First-principles data

When the (312) face of La<sub>4</sub>C<sub>5</sub>Cl<sub>2</sub> (C2/m) is calculated with r²SCAN, the electron work function is 1.99 eV.